DFT results

formula & symmetry & case & method & result & lab value \\
\hline
InP & - & -0.75% (001) biaxial strain & PBEsol & m$_e$* 0.05 m_e & unstrained InP (zincblende, F-43m): electron mass 0.077 m_e (300 K) \\
cubic In$_4$AsN$_3$ & P$\bar{4}$3m & - & PET-OMAD-S (machine-learned potential) & mean atomic volume 18.2 Å3/atom & - \\